First-principles data

When gaseous LaCl3(py)⁻ (doublet, anion of: trichloro(pyridine)lanthanum) is calculated with ωB97X-D3(BJ), the La Hirshfeld charge is 0.69 e, the net charge on each Cl atom from Hirshfeld population analysis is -0.40 e, the HPA charge on the py ligand is -0.48 e, the Hirshfeld atomic spin population of lanthanum is 0.05, the Hirshfeld ρ_s per Cl atom is 0.00 and the Hirshfeld spin population on the C5H5N ligand is 0.94.